Formula  Space group  Case  Theory  Remark  ¹¹⁹Sn isotropic hyperfine parameter [MHz]  Axial component b of the tin-119 hyperfine tensor (A∥ = A_iso + 2b) [MHz]
Si  -  substitutional Sn adjacent to N at an interstitial site (Sn_Si–N_i), charge 0, spin 1/2, about Cs symmetry, nucleus: Sn with 4 Si at 2.55 to 2.64 Å, part of the defect, 3.22 Å from the atom with the most spin  PBEsol on HSE06 geometries  sensitive to the k-mesh; the isotropic part lacks core polarization  -520  10.2
rutile SnO2  P42/mnm  Mg on Sn's site, charge -1, spin 1/2, about Cs symmetry, nucleus: Sn with 6 O at 2.01 to 2.08 Å, 4.66 Å from the atom with the most spin  hybrid DFT (HSE06)  the isotropic part lacks core polarization  17.0  0.34